Simulation summary

Q: What does GGA-PBEsol give for a neutral O vacancy (site 2 of 2) in VIn2AlO6 in R3 (40-atom cell, from the pure elements)?
A: The E_f is 4.19 eV.

Task: estimate the HSE06 result for Co substituting for Pt in PtNi3GeSi3 in R3 (1 in 4).
Answer: D(E) averaged from about 0.4 eV below to about 0.4 eV above EF 0.260 states/eV per atom

Q: What does v2-sregTM give for K2NiF4-type SRO214(001) surface (6.3 Å film)?
A: The calculated Eg is 0.00 eV.

Task: estimate the r²SCAN result for HfCoNiIn in F-43m.
Answer: D(E) averaged from about 0.4 eV below to about 0.4 eV above EF 0.292 states/eV per atom, spin polarization near EF 27.97 % and largest local spin magnetic moment μ_spin 1.569 μB